First-principles data

* aqueous reaction CH3C(O)OOH + H14Si9 (SMILES [SiH2]1[SiH]2[SiH2][SiH]3[SiH2][SiH]1[SiH2][SiH]3[SiH2]2) → CH3COOH + H14OSi9 (SMILES O1[SiH]2[SiH2][SiH]3[SiH2][SiH]1[SiH2][SiH]([SiH2]2)[SiH2]3), undissociated molecules at 1 mol/L in pure water, no explicit solvent: ωB97M-V/C-PCM//B3LYP-D4 (remark: checked against only a few measurements) ΔrG(25 °C) -473.4 kJ/mol
* Y2O3 (amorphous), reaction Y-O + H2O → Y-OH + H-O of one molecule with one Y-O bond, at one 3.91 Å bond picked for a low transition state, with the attacked Y bonded to 5 O, and the leaving O to 3 Y at angles of 81°, 89° and 136° to the bond: r2SCAN on r2SCAN+rVV10 geometries (remark: the same calculation in r2SCAN+rVV10 missed its lab check on reaction energies; a learned potential made the glass; other bonds change too; the search is unsure in glasses with a metal; the molecule falls apart with no barrier; the attacked bond doesn't fully break; counted from a lower form of the glass) product-state energy with the free molecule plus empty glass as the zero of energy (negative = more stable) -1.00 eV
* clean monoclinic ZrO2(-111) surface, surface O atom (bonded to 2 Zr, and to Si of the adsorbate; 0.1 Å above the adsorbate-free surface's top heavy atom) beside reacted SiH2Cl2 (split into ClH2Si (on O and Zr) and Cl (on Zr)), coverage 0.75 per nm²: PBEsol ΔSCF on r2SCAN+rVV10 geometries (remark: its lab check passed, but had no case like this; other products may be lower) O 1s core ionization energy (relative to the vacuum level of the surface with no adsorbate, calibrated using one experimental peak) 536.48 eV, O 1s binding energy shift relative to the substrate peak 1.14 eV
* GaInO4Zn [P2/m], oxygen divacancy, with its cations ordered, on the O site with 1 Ga + 3 In neighbours at a mean 2.15 Å and the O site with 1 Ga + 3 In neighbours at a mean 2.15 Å, net spin 1 μB at charge +3 and 0 μB at charge +2: r²SCAN (remark: one charge is never the lowest (negative U)) ΔQ (+3/+2) 4.13 amu^½ Å, ΔR_max between charge states +3 and +2 0.19 Å
* reaction Al(dmap)Cl2* → AlCl2* + dmap* on Al/Ni-terminated NiAl(110), dmap: 1-dimethylamino-2-propoxide: r2SCAN+rVV10//rev-vdW-DF2 (remark: this method puts whole depositions too far uphill; an adsorbate has partly split) ΔEr (each adsorbed species calculated separately) 0.81 eV
* gaseous Pt(CO)2(SMe2), name: dicarbonyl(dimethyl sulfide)platinum: ωB97M-V//ωB97X-D3(BJ) C 2p contribution to the orbital occupied by the extra electron at the optimized anion geometry 54 %, O 2p contribution to the orbital occupied by the extra electron at the optimized anion geometry 18 %, contribution from outside the free atoms' occupied shells to the extra electron's orbital in the optimised anion 20 %, root-mean-square radius of the excess electron's orbital at the optimized anion geometry 2.6 Å
* clean Ru(0001), reaction RuO4 → RuO4* (between the inhibitors) at a full inhibitor layer of butanethiol (bound by BuSH → C4H9S* + ½ H2; 5.7 per nm²), 1.57 nm² cell, gas at 10 Pa: transition-state theory on rev-vdW-DF2//r2SCAN+rVV10 (remark: not checked against measurements; each molecule is taken to wait as the bound ion; from a constrained structure, not a true saddle; its electronic state is in doubt; the adsorbed precursor is ionized, so this holds only at about one per cell; the inhibitors move aside, over an unknown barrier; the top may be a constrained point on the way into the layer; with estimated vibrations) log₁₀ of the net reaction rate per surface site (s⁻¹) at 150 °C, side reactions ignored -7.1, log₁₀ of the net reaction rate per surface site (s⁻¹) at 250 °C, side reactions ignored -5.6, log₁₀ of the net reaction rate per surface site (s⁻¹) at 350 °C, side reactions ignored -4.6
* Al3GaP4 [P-43m], erbium dopant on an aluminum site, an ordered alloy: HSE06 stable dopant charge state q (the only one) 0.00 e
* GaAs [F-43m], 30° Shockley partial, Burgers vector 1/6⟨112⟩, line along ⟨110⟩, glide plane (111), core structure: glide set, with its core atoms paired along the line, dipole array with cores 19 Å apart: HSE06 on r2SCAN geometries (remark: this method missed its lab check) topmost filled level over both cores, measured from the top of the bulk valence band, at a bulk gap of 1.36 eV 0.12 eV, lowest unoccupied level relative to the bulk VBM (over both cores, bulk band gap 1.36 eV) 1.27 eV
* W(C2H4)F5* → WF5* + C2H4* on W(110): rev-vdW-DF2 (remark: this method missed its lab check; a bond is so stretched that an adsorbate may be little more than its pieces; the saddle is mainly another motion than the bond's breaking) ETS − EIS, with the adsorbed reactant as initial state 0.16 eV
* formation of MoNCl* and HCl* from Mo(HCl)NCl* on the Mo/N-terminated (001) facet of β-phase Mo2N: r2SCAN+rVV10//rev-vdW-DF2 (remark: this method puts whole depositions too far uphill) ΔEr (each adsorbed species calculated separately) -0.15 eV
* acid-base equilibrium Ag(H2O)5⁺ = Ag(OH)(H2O)⁰ + 3 H2O + H⁺ in aqueous medium: r2SCAN-D4/SMD//B3LYP-D4 with no outer waters and a literature proton hydration energy (remark: the same calculation in ωB97M-V/SMD missed its lab check; the method's mean absolute error on like measurements is 4.0 log units; a structure keeps a stray imaginary mode) acidity constant pK_a at 25 °C 8.9
* AlCu [C2/m], nickel dopant on a copper site, the 4i Cu site whose nearest neighbor is Al at 2.38 Å, cell with β = 125°: RPBE + defect scattering theory (remark: not checked against measurements) orientationally averaged specific residual resistivity (dilute limit) 0.865 μΩ cm per at.%
* the gas-phase dissociative electron attachment e⁻ + ZnEtI → ZnI⁻ + C2H5: r2SCAN-D4//ωB97X-D3(BJ) (remark: not checked against measurements) thermodynamic threshold (T = 0 K) 0.38 eV
* tetragonal (P42/nmc) Hf0.5Zr0.5O2 with Ti on 6.25% of the cation sites, clamped to the polar phase's (111) plane at -1% biaxial strain, in its own lowest orientation, one quasi-random Hf15Zr15Ti2O64 cell: GGA-PBEsol (remark: the same calculation in r2SCAN+rVV10 missed its lab check; the tetragonal cell is distorted, and is tetragonal only on average) mean strain-clamped static permittivity, electronic plus ionic 34.1, strain-clamped static relative permittivity normal to the film, c axis at about 55° to the normal 30.5, smallest principal value of εr^S (static) 20.0, ε2^S (static, ε1^S ≤ ε2^S ≤ ε3^S, principal values) 33.6, maximum principal static dielectric constant, strain-clamped 48.7
* otherwise clean Si0.5Ge0.5(001)-(2×1) coherently strained to Si (−2.0% strain), reaction Cl* + H* → HCl(g) (recombinative desorption) at neighbouring atoms of two dimers in one row (Ge-Cl and Ge-H), 2.36 nm² cell: r2SCAN+rVV10 (remark: one random arrangement of the alloy; the saddle may be that of another motion) R(Cl-H) in the transition-state geometry, new bond 1.29 Å, d(Ge–H) at the TS (bond cleaved) 3.47 Å, d(Ge–Cl) at the TS (bond cleaved) 2.85 Å, lower limit of the transition-state imaginary frequency 221 cm^-1
* wurtzite GaN with Ca on 16.7% of the cation sites and Zr on 16.7% of the cation sites, stress-free, one quasi-random Ga32Ca8Zr8N48 cell, single domain: r2SCAN+rVV10 (remark: this method missed its lab check) piezoelectric strain coefficient d33 12.8 pm/V, piezoelectric strain coefficient d31 -5.6 pm/V, piezoelectric strain coefficient d15 -4.9 pm/V, film piezoelectric modulus d33,f under substrate clamping, along c 6.94 pm/V
* monoclinic HfO2, carbon at an interstitial site, net spin 1 μB at charge -1 and 0 μB at charge -2, in a metastable form at charge -1: HSE06 (remark: one charge is never the lowest (negative U); such energies were too low in their lab check) vertical PL energy, conduction band electron captured by the defect at q = -1 1.16 eV, vertical absorption energy for exciting an electron from the defect at charge -2 to the conduction band 3.46 eV
* α-cristobalite SiO2(101) with 4.9 single silanols per nm², band of the bend of OH bonded to two Hf (the higher in wavenumber of 2 such; one mode per cell) at the reacting site after the step Hf-O-H* + HfCl4 → Hf-O-HfCl3* + HCl (earlier: HfCl4 binds at O-H and loses Cl as HCl, then H2O replaces the grafted group's Cl with OH, releasing HCl (three times)), 1.6 nm² cell: GGA-PBEsol (remark: not checked against measurements; the product may have lower forms; rough, from few k-points) IR intensity per cell summed over both in-plane directions 380 km/mol
* LuTe3 [Cmcm], r2SCAN structure, axes a < c < b: r2SCAN + spin-orbit coupling + Boltzmann transport with a constant mean free path (remark: the same calculation in r2SCAN missed its lab check; without dispersion, so weakly bound layers or chains may lie too far apart; so anisotropic that a polycrystal's value can lie far from the mean; numerically unsure, as it hardly conducts in one direction) Hall carrier concentration nH at 295 K (from the magnitude of the mean RH) 1.22 ×10²² cm⁻³
* Si(111):H with one H per top Si, etch step (*Si)SiBr3 → *SiBr + SiBr2(g) (SiBr2 leaving), 1.15 nm² cell: transition-state theory on ωB97M-V//r2SCAN+rVV10 with a CCSD(T) cluster correction (remark: r2SCAN+rVV10 missed its lab check on barriers) log10 of the rate coefficient for barrier crossing in s⁻¹ at 25 °C -18.3, log10 of the rate coefficient for barrier crossing in s⁻¹ at 250 °C -4.8, log10 of the rate coefficient for barrier crossing in s⁻¹ at 600 °C 2.3
* polar orthorhombic (Pca21) Hf0.5Zr0.5O2 with Ga on 12.5% of the cation sites and compensating vacancies on 3.12% of the O sites, (111) film at 0% biaxial strain, one quasi-random Hf14Zr14Ga4O62 cell, single domain, axis 1 the long one and 3 along the polarization as counted from fluorite: r²SCAN (remark: not checked against measurements; the polar phase is strongly distorted) e33 -1.24 C/m2, e31 -1.70 C/m2, e32 -1.53 C/m2, e15 -0.18 C/m2, e24 0.54 C/m2
* Cl substituting for Sc at the Σ11 (113)[1-10] symmetric tilt grain boundary in L12 Al3Sc, 0.9 solute atoms per nm²: LAK + Landauer transport (remark: the same calculation in r2SCAN missed its lab check on pure metals' clean boundaries; may not be converged) excess specific resistance relative to the clean boundary -0.17 fΩ m², AR 1.60 fΩ m², mean reflection coefficient for electrons 47.8 %, Landauer conductance per unit area 0.2979 ×10¹⁵ S/m²
* Cu monomer on Mo(110) with a quarter of the first-layer atoms replaced by Ge: transition-state theory on r2SCAN+rVV10 (remark: not checked against measurements; the added element's arrangement is assumed) single-path hopping rate in the most favourable direction at 25 °C 31000 s⁻¹, single-path hopping rate in the most favourable direction at 100 °C 1.1e+06 s⁻¹, single-path hopping rate in the most favourable direction at 250 °C 6.5e+07 s⁻¹, single-path hopping rate in the most favourable direction at 400 °C 6.2e+08 s⁻¹
* isolated system of one neutral germanium atom and one neutral technetium atom, lowest electronic state found, classical scattering by the repulsive part of the potential, by centre-of-mass energy: scalar-relativistic PBE0 (remark: not checked against measurements) momentum-transfer cross section at 100 eV 4.34 Å², momentum-transfer cross section at 300 eV 2.72 Å², momentum-transfer cross section at 1000 eV 1.47 Å², momentum-transfer cross section at 3000 eV 0.797 Å²
* gas-phase dissociation GaEt2Cl⁻ → GaEt2⁻ + Cl: ωB97M-V//ωB97X-D3(BJ) (remark: not checked against measurements) dissociation energy D_0 4.15 eV
* gas-phase dissociative electron attachment e⁻ + HfF4(SMe2) → HfF3(SMe2) + F⁻: ωB97M-V//ωB97X-D3(BJ) (remark: not checked against measurements) thermodynamic threshold (T = 0 K) 3.71 eV
* reaction Rh(C2H4)2(acac)(g) → Rh(s) + 2 C2H4(g) + 3/2 C2H2(g) + 2 CO(g) + 2 H2(g), acac: acetylacetonate: RPBE//rev-vdW-DF2 (remark: this method missed its lab check, putting depositions too far uphill) ΔE_elec of reaction 5.82 eV, reaction free energy at 200 °C with each gas at 1 bar 0.39 eV, reaction free energy at 300 °C with each gas at 1 bar -0.57 eV, reaction free energy at 400 °C with each gas at 1 bar -1.53 eV
* AlN(10-10), with one NH2 on each top Al and one H on each top N, reaction N-AlMe2* + NH3 + NH3 → N-AlMe(NH2)* + CH4 + NH3 (co-reactant's ligand exchange; following N-H* + AlMe3 → N-AlMe2* + CH4; the grafted Al is bonded to one N and one NH2 of the surface), 0.93 nm² cell: r2SCAN+rVV10 (remark: not checked against measurements) E_ads of both co-adsorbed molecules before reaction (negative if bound) -0.80 eV, reaction energy with both reactants and products at infinite separation -0.62 eV, energy of reaction from isolated reactants to isolated products, at the best site identified -1.16 eV, pre-desorption reaction energy, from separated reactants to adsorbed products -1.35 eV, energy change on desorption of both gaseous reaction products 0.73 eV
* wurtzite GaN [P6_3mc], ruthenium dopant on a gallium site, charge +1, no free-carrier scattering, 1e20 defects/cm³: r2SCAN + T-matrix and Boltzmann transport (remark: this method missed its lab check on dopants that give free carriers; the defect's scattering is probably a little low) average rate of phonon scattering by defects at 1 THz from bond-stiffness changes alone 0.020 ns⁻¹, average rate of phonon scattering by defects at 1.5 THz from bond-stiffness changes alone 0.12 ns⁻¹, average rate of phonon scattering by defects at 2 THz from bond-stiffness changes alone 0.46 ns⁻¹, average rate of phonon scattering by defects at 3 THz from bond-stiffness changes alone 5.6 ns⁻¹, average rate of phonon scattering by defects at 4 THz from bond-stiffness changes alone 56 ns⁻¹, average rate of phonon scattering by defects at 6 THz from bond-stiffness changes alone 29 ns⁻¹
* gas-phase dissociative electron attachment e⁻ + SiEtCl2 → SiCl2⁻ + C2H5: CCSD(T)//ωB97X-D3(BJ) (remark: not checked against measurements) thermodynamic threshold (T = 0 K) 0.71 eV
* SiH2CH3* → CH3* + SiH2* step on the Si-terminated IrSi(011) surface, indexed with b < a < c: r2SCAN+rVV10//rev-vdW-DF2 (remark: the same calculation in rev-vdW-DF2 missed its lab check) ETS − EIS, with the adsorbed reactant as initial state 0.84 eV